- NaHf2V2Ge2O [P4/nmm]: r2SCAN density 8.22 g/cm³, energy above competing phases 95 meV/atom, cohesive energy 5.30 eV/atom, states at Fermi level 0.27 per eV per atom
- BiCu16Ga8Al7Te32 [P-4]: HSEsol density 5.79 g/cm³, energy above competing phases 15 meV/atom
- SnSi23O48 [Cmmm]: r2SCAN0 density 4.54 g/cm³, energy above competing phases 160 meV/atom
- BaSr2Cu2Sc2O5Se2 [I4/mmm]: r2SCAN density 5.60 g/cm³, energy above competing phases -12 meV/atom, cohesive energy 5.56 eV/atom
- W18ReS35 [P3m1]: r2SCAN+rVV10 density 7.93 g/cm³, energy above competing phases 84 meV/atom, cohesive energy 5.75 eV/atom
- LaPdGe2 [Cmcm]: r2SCAN density 7.66 g/cm³, energy above competing phases -5 meV/atom, cohesive energy 4.83 eV/atom, states at Fermi level 0.34 per eV per atom
- MgWN2 [P2_1/m]: r2SCAN+rVV10 density 9.88 g/cm³, energy above competing phases 244 meV/atom, cohesive energy 5.85 eV/atom, states at Fermi level 0.24 per eV per atom
- Rh3Sn [Pm-3m]: r2SCAN density 11.75 g/cm³, energy above competing phases 44 meV/atom, cohesive energy 5.14 eV/atom, states at Fermi level 0.89 per eV per atom